{"compound": "monoclinic zirconia", "space_group": "P21/c", "system": "native zirconium interstitial, charge +1, spin 1/2, about C1 symmetry, nucleus: Zr with 7 O at 2.13 to 2.29 Å and 1 Zr at 2.76 Å, 2.76 Å from the atom with the most spin", "method": "HSE06", "remark": "hardly checked against measurements for such a metal; the orbital term is left out, and may be large; the isotropic part lacks core polarization", "⁹¹Zr anisotropic hyperfine coupling constant b (A∥ = a + 2b) [MHz]": -14.2}